- Na3Ba3Sb2Bi in P-62m: r²SCAN C13 17.26 GPa, C33 58.75 GPa, C44 23.57 GPa, Poisson's ratio (Hill) 0.213, isotropic aggregate VP 3.357 km s⁻¹, transverse elastic wave velocity in the polycrystal 2.027 km s⁻¹
- AuAg in I41/amd, relaxed from the Fddd structure: BEEF-vdW C13 87.43 GPa, C33 112.5 GPa, C44 37.86 GPa, energy difference ΔE with respect to the I41/amd phase 0.000 meV atom⁻¹, Poisson's ratio (Hill) 0.381, isotropic aggregate VP 3.063 km s⁻¹
- ScLaAl2O6 in P-3m1: GGA-PBEsol C13 154.4 GPa, C33 279.6 GPa, C44 119.0 GPa, Poisson's ratio (Hill) 0.325, isotropic aggregate VP 7.570 km s⁻¹, transverse elastic wave velocity in the polycrystal 3.852 km s⁻¹
- RhNi4 in I4/mmm: rVV10 C13 161.3 GPa, C33 256.1 GPa, C44 132.3 GPa, highest spin magnetic moment among all atomic sites 0.749 Bohr magnetons, orbital moment of the most magnetic element 0.060 Bohr magnetons, Poisson's ratio (Hill) 0.295
- LaCsSe2 in R-3m: GGA-PBEsol C13 22.23 GPa, C33 58.82 GPa, C44 19.76 GPa, Poisson's ratio (Hill) 0.269, isotropic aggregate VP 3.414 km s⁻¹, transverse elastic wave velocity in the polycrystal 1.919 km s⁻¹
- MnFe2In3 in P4/mmm: r²SCAN (remark: not the ground state; doubtful: it relaxed to a cell whose proportions differ from the given one's by over 8%) C13 48.34 GPa, C33 126.3 GPa, C44 46.05 GPa, highest spin magnetic moment among all atomic sites 3.789 Bohr magnetons, orbital moment of the most magnetic element 0.009 Bohr magnetons, Poisson's ratio (Hill) 0.277
- LiAgSc2Se4 in I-4: HISS C13 37.02 GPa, C33 51.32 GPa, C44 14.38 GPa, Poisson's ratio (Hill) 0.384, isotropic aggregate VP 3.657 km s⁻¹, transverse elastic wave velocity in the polycrystal 1.589 km s⁻¹
- CsK3S2 in P-4m2: GGA-PBEsol C13 11.59 GPa, C33 33.17 GPa, C44 4.96 GPa, Poisson's ratio (Hill) 0.330, isotropic aggregate VP 3.410 km s⁻¹, transverse elastic wave velocity in the polycrystal 1.717 km s⁻¹
- InGaSb2 in P4/mmm: DFT-LDA C13 28.30 GPa, C33 127.5 GPa, C44 7.87 GPa, Poisson's ratio (Hill) 0.372
- Fe2MnB2 in P4/mbm: DFT-LDA C13 239.5 GPa, C33 302.7 GPa, C44 229.6 GPa, highest spin magnetic moment among all atomic sites 1.288 Bohr magnetons, magnetocrystalline anisotropy energy (positive for an easy axis) 0.004 meV atom⁻¹, magnetocrystalline anisotropy energy density (positive for an easy axis) 0.085 MJ/m³
- VW3Se7Te in P3m1: rVV10 C13 13.57 GPa, C33 54.87 GPa, C44 12.71 GPa, highest spin magnetic moment among all atomic sites 0.818 Bohr magnetons, Poisson's ratio (Hill) 0.246
- Hf2PtS6 in P-3m1: r2SCAN+D3(BJ) C13 12.42 GPa, C33 36.54 GPa, C44 12.94 GPa, Poisson's ratio (Hill) 0.218
- CaPb2S3 in P-3m1: WC C13 46.83 GPa, C33 94.22 GPa, C44 50.68 GPa, Poisson's ratio (Hill) 0.263, isotropic aggregate VP 4.208 km s⁻¹, transverse elastic wave velocity in the polycrystal 2.387 km s⁻¹
- ZrS2 in P63mc: DFT-LDA C13 13.60 GPa, C33 48.65 GPa, C44 7.43 GPa, Poisson's ratio (Hill) 0.272
- Mn3FePd4 in P4/mmm: rVV10 (remark: not the ground state) C13 128.8 GPa, C33 182.1 GPa, C44 79.83 GPa, highest spin magnetic moment among all atomic sites 3.941 Bohr magnetons, magnetocrystalline anisotropy energy (positive for an easy axis) 0.012 meV atom⁻¹, magnetocrystalline anisotropy energy density (positive for an easy axis) 0.124 MJ/m³
- MoS2 in R-3m, constrained to the NbS2 lattice: rVV10 C13 4.90 GPa, C33 38.63 GPa, C44 6.87 GPa, Poisson's ratio (Hill) 0.188
- MnAgTl2Te4 in I-42m: r²SCAN C13 29.42 GPa, C33 35.31 GPa, C44 13.57 GPa, highest spin magnetic moment among all atomic sites 4.367 Bohr magnetons, Poisson's ratio (Hill) 0.383, isotropic aggregate VP 2.651 km s⁻¹
- Ru2Co2Ag in I4mm: GGA-PBEsol C13 174.9 GPa, C33 309.4 GPa, C44 121.2 GPa, highest spin magnetic moment among all atomic sites 0.779 Bohr magnetons, Poisson's ratio (Hill) 0.295, isotropic aggregate VP 5.773 km s⁻¹
- HfTiNbGe in P4mm: HSE C13 97.93 GPa, C33 218.4 GPa, C44 73.74 GPa, Poisson's ratio (Hill) 0.341, isotropic aggregate VP 4.736 km s⁻¹, transverse elastic wave velocity in the polycrystal 2.325 km s⁻¹
- Fe7Mn3PdNi3 in P4mm: GGA-PBEsol (remark: doubtful) C13 144.2 GPa, C33 326.2 GPa, C44 155.7 GPa, highest spin magnetic moment among all atomic sites 2.656 Bohr magnetons, Poisson's ratio (Hill) 0.257, isotropic aggregate VP 6.344 km s⁻¹
- PtAg3 in I4/mmm, constrained to the PtZn3 lattice: r²SCAN C13 283.7 GPa, C33 391.3 GPa, C44 107.6 GPa, Poisson's ratio (Hill) 0.400
- Ga4BP5 in I-4m2: GGA-PBEsol C13 65.85 GPa, C33 164.6 GPa, C44 74.49 GPa, Poisson's ratio (Hill) 0.238, calculated Vickers hardness (empirical relation) 9.178 GPa, isotropic aggregate VP 6.604 km s⁻¹
- MgY2Ni9 in R3m: GGA-PBEsol C13 96.47 GPa, C33 266.1 GPa, C44 64.94 GPa, highest spin magnetic moment among all atomic sites 0.217 Bohr magnetons, Poisson's ratio (Hill) 0.308, isotropic aggregate VP 5.644 km s⁻¹
- CsRbLi2Te2 in P4mm: GGA-PBEsol C13 12.10 GPa, C33 26.00 GPa, C44 7.21 GPa, Poisson's ratio (Hill) 0.264, isotropic aggregate VP 2.771 km s⁻¹, transverse elastic wave velocity in the polycrystal 1.569 km s⁻¹
- MnIr2Al4 in R-3m: GGA-PBEsol C13 93.51 GPa, C33 286.2 GPa, C44 67.71 GPa, highest spin magnetic moment among all atomic sites 3.046 Bohr magnetons, Poisson's ratio (Hill) 0.301, isotropic aggregate VP 5.575 km s⁻¹
- 1T-TaTe2 in P-3m1: r2SCAN+rVV10 C13 14.70 GPa, C33 36.33 GPa, C44 13.98 GPa, Poisson's ratio (Hill) 0.220
- K2ZnSnSe4 in I-42m: GGA-PBEsol C13 9.28 GPa, C33 74.01 GPa, C44 11.07 GPa, Poisson's ratio (Hill) 0.253, isotropic aggregate VP 3.101 km s⁻¹, transverse elastic wave velocity in the polycrystal 1.782 km s⁻¹
- YSb2O4Cl in P4/mmm: r²SCAN C13 34.56 GPa, C33 99.74 GPa, C44 26.05 GPa, Poisson's ratio (Hill) 0.271, isotropic aggregate VP 5.056 km s⁻¹, transverse elastic wave velocity in the polycrystal 2.836 km s⁻¹
- δ-SnAu: r²SCAN C13 62.37 GPa, C33 158.4 GPa, C44 25.26 GPa, Poisson's ratio (Hill) 0.379, isotropic aggregate VP 3.209 km s⁻¹, transverse elastic wave velocity in the polycrystal 1.419 km s⁻¹; vs experimental value: Poisson's ratio 0.3 (δ, bulk specimen, resonance)
- HfTa2Fe3 in P4/mmm, constrained to the NbTa2Fe3 lattice: GGA-PBEsol C13 176.0 GPa, C33 353.9 GPa, C44 74.05 GPa, highest spin magnetic moment among all atomic sites 0.944 Bohr magnetons, Poisson's ratio (Hill) 0.350, isotropic aggregate VP 4.946 km s⁻¹
- Fe6AlGaSi4 in P6/mmm: r²SCAN C13 54.76 GPa, C33 311.2 GPa, C44 76.76 GPa, highest spin magnetic moment among all atomic sites 1.899 Bohr magnetons, Poisson's ratio (Hill) 0.222, isotropic aggregate VP 7.131 km s⁻¹
- SiAl2C in R-3m: GGA-PBEsol C13 44.84 GPa, C33 348.2 GPa, C44 8.48 GPa, Poisson's ratio (Hill) 0.337